Calculated properties

cubic PtSi2 in Fm-3m by DFT (PBEsol) -> room-temperature resistivity 21.5 μΩ·cm